Computed values

Within HSE06-D3(BJ)//r2SCAN+rVV10, the reaction O-H* + Hf(NMe2)4 → O-Hf(NMe2)3* + HNMe2 (Hf(NMe2)4 = tetrakis(dimethylamido)hafnium) at a full inhibitor layer of 1,2,4-triazole (bound by triazole + OH* → C2H2N3* + H2O; 4.2 per nm²) on a-HfO2 slab with 6.7 surface OH per nm² (cell footprint 1.19 nm²) (remark: not checked against measurements; one patch of a glass that a learned potential made) is found to have a transition-state energy (relative to the separated reactants) of 0.08 eV, an activation barrier (from the adsorbed state) of 1.39 eV and a shift of the transition-state energy by the inhibitor (inhibited less uninhibited surface, each at its best site) of 2.13 eV.
Within optB88-vdW//r2SCAN+rVV10, the reaction N-H* + MoCl5 → N-MoCl4* + HCl at a full inhibitor layer of butylamine (bound by BuNH2 → C4H11N*; 1.7 per nm²), less one molecule per cell, on amorphous Si3N4 with 4.3 NH2 and 4.3 NH per nm² (1.16 nm² cell) (remark: not checked against measurements; an unconfirmed saddle; its edge-sharing tetrahedra may be unusually reactive; one patch of a glass that a learned potential made; the slab has a lower form) is found to have a transition-state energy (relative to the separated reactants) of -1.59 eV, an activation barrier (from the adsorbed state) of 0.40 eV and a shift of the transition-state energy by the inhibitor (inhibited less uninhibited surface, each at its best site) of -0.57 eV.